Formula; Space group; Case; Functional; Result
BS; Pnnm; -; HSE06; theoretical least direct gap 3.18 eV
Sb2Te3; R3m; start: HSE06; G0W0@HSE06; "least direct gap by G0W0 from HSE06 0.16 eV; excess of the least direct gap over the band gap by G0W0 from HSE06 0.00 eV"
ordered Ag2Se0.5S0.5; Amm2, no. 38; -; HSE06; volume 23.4 Å³/atom
RbAsF4; C2/c; -; r2SCAN; "density 3.70 g/cm³; energy above competing phases 22 meV/atom; cohesive energy 3.74 eV/atom"